Simulation summary

Ba3Sc2MoO9 (P-3m1)
functional: HSE06 hybrid DFT
calculated least direct gap: 3.26 eV